* V3B4 (space group Immm, #71), (112)-oriented surface: r2SCAN meta-GGA surface energy per unit area 3.0 J/m2
* Rb2GeIr3O12 (space group R-3m, #166): r2SCAN meta-GGA formation energy -1.1 eV/atom
* GaAl2BN4 (space group P42/mmc): r2SCAN meta-GGA cell volume per atom 11 Å3/atom
* Cr2Ru2O11 (space group Pmmn): r²SCAN+U+rVV10 formation energy -1.2 eV/atom
* Ti3AlP4 (space group P2/m): r²SCAN+rVV10 formation energy -1.0 eV/atom
* Ca3Mg2As2S2 (space group R3m, #160): r2SCAN meta-GGA ρ 2.94 g cm⁻³, atomisation energy per atom 3.92 eV/atom
* Zn2PdIrS5 (space group Pm, #6): r²SCAN+rVV10 formation energy with respect to competing phases 78 meV atom⁻¹, density of states at the Fermi level 0.05 per eV per atom
* BaCu2S2 (space group I41/amd, #141), light: 405, lifetime: 1, gap: HSE06, bands: semilocal: AMSET (on r²SCAN's bands) hole mobility in the cell 4.6 cm2/V·s
* Cu2SiTe3 (space group Imm2, #44): r²SCAN+rVV10 ρ 5.81 g cm⁻³, atomisation energy per atom 3.52 eV/atom, density of states at the Fermi level 0.119 per eV per atom [observed: Cu2SiTe3 (phase not stated): density 5.47 g/cm³]
* ScPtAl (space group I4mm): r2SCAN meta-GGA calculated band gap Eg 0.0 eV
* Hf2MoO7 (space group R3m, #160): r²SCAN+rVV10 net magnetization 0.0 μ_B/atom
* BaN2 (space group I4/mmm): r2SCAN meta-GGA formation energy -0.7 eV/atom [observed: BaN2 (C2/c): formation enthalpy -172 kJ/mol]
* epsilon1-Cu3Ge: r2SCAN meta-GGA bulk modulus B0 144 GPa
* MgCo2O3 (space group Immm): r²SCAN+U net magnetization 0.0 μ_B/atom
* Cr2Ru3Al (space group P-3m1, #164): DFT (PBEsol) bulk modulus B0 249 GPa
* Mo3C2H (space group P63/mmc): DFT (PBEsol) rigidity modulus 220 GPa, elastic modulus (E) 542 GPa
* ZnCoFe2V2O10 (space group Pmn21, #31): r²SCAN+U largest site-resolved magnetic moment 3.94 μ_B, Js 0.00 T, E(lowest non-FM order) − E(FM) -50 meV per magnetic atom
* alpha-AlPO4, (01-11)-oriented surface: r2SCAN meta-GGA surface energy per unit area 1.2 J/m2
* RhZrSbSe5 (space group C2/m, #12): a learned potential, on a structure that the potential relaxed and DFT didn't MLIP-relaxed volume (no DFT relaxation) 23.03 Å3/atom, MLIP formation energy (MLIP-relaxed structure, no DFT relaxation) -0.794 eV/atom, MLIP energy above competing phases (MLIP-relaxed structure, no DFT relaxation) 100 meV atom⁻¹
* Cs2GeSi (space group Ibca, #73): HSE06 hybrid DFT calculated band gap Eg 1.6 eV
* tetragonal Mo2NiB2, (210)-oriented surface, no spin: r2SCAN meta-GGA surface energy per unit area 3.3 J/m2
* CaLa2IrO6 (space group P21/c, #14): r2SCAN meta-GGA cell volume per atom 14 Å3/atom
* Sc2Ge2Te5 (space group Pm, #6): r²SCAN+rVV10 cell volume per atom 29 Å3/atom
* wurtzite BeO (space group P63mc, #186): the RPA on formation and cohesion (on r²SCAN's orbitals) RPA-calculated E_form -3.07 eV/atom, RPA atomization energy per atom 5.90 eV/atom [observed: formation enthalpy -609.4 kJ/mol (298 K), cohesive energy 1172 kJ/mol, or 6.073 eV per atom (heats of formation)]
* LaCdBiO (space group P4/nmm, #129): r2SCAN meta-GGA formation energy -1.8 eV/atom
* Mg3Ta2N4 (space group Cm, #8): r2SCAN meta-GGA ρ 7.87 g cm⁻³, formation energy with respect to competing phases 47 meV atom⁻¹, density of states at the Fermi level 0.15 per eV per atom
* MoAl4C3 (space group R-3m, #166): r2SCAN meta-GGA net magnetization 0.0 μ_B/atom
* V3Zn2N (space group P4132, #213): r2SCAN meta-GGA cell volume per atom 12 Å3/atom
* HfFe3Ag2As4 (space group R-3m, #166): r²SCAN+rVV10 ρ 8.24 g cm⁻³, formation energy with respect to competing phases 150 meV atom⁻¹, atomisation energy per atom 4.17 eV/atom, density of states at the Fermi level 0.37 per eV per atom
* HfGe3 (space group P-3m1, #164): r2SCAN meta-GGA cell volume per atom 19 Å3/atom
* In4As2Se3 (space group Imm2): r²SCAN+rVV10 cell volume per atom 29 Å3/atom
* LiCdIn3Bi4 (space group P-43m): r²SCAN+rVV10 ρ 7.05 g cm⁻³, formation energy with respect to competing phases 9 meV atom⁻¹, atomisation energy per atom 2.47 eV/atom, density of states at the Fermi level 0.02 per eV per atom